amorphous SiO2 with 4.1 OH per nm², etch step (*O)2SiF2 + H2O(g) → (*O)SiF2(OH) + *OH (H2O breaking the Si-O back bond), at a site where one Si atom starts bonded to F at 1.58, F at 1.58, O at 1.59, O at 1.61 Å, 1.45 nm² cell by rev-vdW-DF2//r2SCAN+rVV10 (remark: not checked against measurements; one patch of a glass that a learned potential made; one site of one small amorphous model; the reference surface relaxed to a lower form; the surface is metastable, as it has a lower form) -> adsorption energy E_ads prior to reaction, with negative values for exothermic adsorption -0.35 eV, reaction energy ΔE_r from the isolated reactants to the product -0.21 eV, lowest reaction energy found among the sites, separated reactants to product -0.44 eV
Si(100)-(2×1), with one H on each dimer atom, etch step H2O2(g) → H2O (near the surface, with no covalent bond to it) + O (on a further Si and its neighbour Si), with the surface's Si-Si parted (the first reaction of H2O2 near the Si-Si dimer bond of (*Si)2(*SiH)SiH; biaxially strained by +2%), 1.23 nm² cell by rev-vdW-DF2//r2SCAN+rVV10 (remark: not checked against measurements) -> adsorption energy ΔE_ads of the unreacted species (more negative = more strongly bound) -0.29 eV, energy of the product state with respect to the non-interacting reactants -4.71 eV